Computed values

compound, symmetry, case, functional, remark, result
Co1 Ir2 Mo1, Cmcm, "neutral Ir_Mo defect, 32-atom supercell, elemental reference states", PET-OMat-S (machine-learned potential), -, ΔEf 1.52 eV
ThCr2Si2-type NpFe2Ge2(100) surface, -, 4.0-Å-thick slab, TM, -, net magnetization 0.19 μB per atom
Cu2 Sc1 Si1, Cmcm, "neutral Si_Cu defect, supercell size: 32 atoms", PBEsol, -, mean density of states in a window of roughly ±0.4 eV centred on EF 0.341 states/eV per atom
Al5 Ga1 N5 P1, R3, -, r2SCAN, -, hole eff. mass (directional harmonic avg.) 0.950 m_e; median photon energy of the optical transitions 7.596 eV; energy relative to the composition-weighted average of Al6N5P and Ga6N5P in their R3 forms -9.218 meV per atom
Be2 Hf1, P6/mmm, "Nb_Hf defect, 1-in-12 replacement", MS-PBEl, doubtful: it includes the strain energy of another functional's geometry, substitution energy E_sub 0.00 eV
Al2 Ga3 In1 N6(100) surface, C2, 4.8-Å-thick slab, HISS+SOC, -, calculated band gap 3.01 eV
Co1 Mo5 Ta6(001) surface, Immm, 6.7-Å-thick slab, r2SCAN+rVV10, -, net magnetization 0.14 μB per atom
Co3 Mo2 Rh3, P-6m2, "neutral Co_Mo defect (site 2 of 2), supercell size: 24 atoms", r2SCAN, -, mean density of states in a window of roughly ±0.4 eV centred on EF 0.713 states/eV per atom; spin polarisation near the Fermi level -20.24 %; net spin magnetization integrated over the cell 13.94 μ_B; maximum local spin moment 2.142 μ_B
Mg5 Ni1, P-62m, "neutral Va_Mg defect (next to 9 Mg and 3 Ni), supercell size: 36 atoms", PBEsol, -, mean density of states in a window of roughly ±0.4 eV centred on EF 0.478 states/eV per atom
Rh1 Ti7(100) surface, Immm, 7.7-Å-thick slab, vdW-DF3-opt2, doubtful: it includes the strain energy of another functional's geometry, E_surf 2.18 J/m²
Ag1 Cu2 Pd3, P4/mmm, "neutral Cu_Pd defect (8-fold site), supercell size: 24 atoms", r2SCAN+D3(BJ), -, mean density of states in a window of roughly ±0.4 eV centred on EF 0.644 states/eV per atom
As2 Ba2 Mn3 O2, I4/mmm, -, r2SCAN, not the ground state; doubtful: it relaxed to a cell whose proportions differ from the given one's by over 8%, volume per atom 20.1 Å3/atom
Be1 Cd2 Te8 Zn5, R3m, "neutral Va_Te defect (site 3 of 8), 48-atom supercell, elemental reference states", r2SCAN+D3(BJ), -, ΔEf 3.15 eV
Cu1 Ga2 Pd3(110) surface, P4/mmm, 6.6-Å-thick slab, r2SCAN+SOC, doubtful: it includes the strain energy of another functional's geometry, E_surf 1.01 J/m²
ordered IrPt3Ge0.5Si3.5, Pm, "neutral Va_Si defect (site 2 of 7), 32-atom supercell, elemental reference states", HSE06, doubtful: it includes the strain energy of another functional's geometry, ΔEf 2.07 eV
TiOsRuSi, F-43m, "Ga substituting for Si, 1 in 8", HSE06, doubtful: it includes the strain energy of another functional's geometry, substitution energy E_sub 1.10 eV